Zn2TiGeN4 (I-4) by DFT-r2SCAN => hydrogenic donor binding energy 106.5 meV, donor Bohr radius 5.4 Å, static permittivity ε_s in the screened Coulomb potential of a point charge 12.4
chalcopyrite ZnGeAs₂ (I4̄2d, no. 122) by DFT-r2SCAN => hydrogenic donor binding energy 2.6 meV, donor Bohr radius 182.3 Å, static permittivity ε_s in the screened Coulomb potential of a point charge 15.1
Na₂ScInSe₄ (P2/m, no. 10) by DFT-r2SCAN => hydrogenic donor binding energy 32.2 meV, donor Bohr radius 14.1 Å, static permittivity ε_s in the screened Coulomb potential of a point charge 15.9
Sr₂Mg₃Se₅ (P2/m, no. 10) by r2SCAN+rVV10 => hydrogenic donor binding energy 130.3 meV, donor Bohr radius 6.8 Å, static permittivity ε_s in the screened Coulomb potential of a point charge 8.3
Zn4In5Ga3S16 (R-3m) by DFT-r2SCAN => hydrogenic donor binding energy 24.0 meV, donor Bohr radius 21.6 Å, static permittivity ε_s in the screened Coulomb potential of a point charge 13.8
MgGa₂GeP₄ (I4̄, no. 82) by r2SCAN+rVV10 => hydrogenic donor binding energy 22.9 meV, donor Bohr radius 27.5 Å, static permittivity ε_s in the screened Coulomb potential of a point charge 11.3
SiO₂ (I4₁/amd, no. 141) by DFT-r2SCAN => hydrogenic donor binding energy 97.09 meV, donor Bohr radius 8.3 Å, static permittivity ε_s in the screened Coulomb potential of a point charge 8.8
NaLiBi₂Se₄ (P2/m, no. 10) by r2SCAN+rVV10 => hydrogenic donor binding energy 0.5 meV, donor Bohr radius 153.9 Å, static permittivity ε_s in the screened Coulomb potential of a point charge 101.8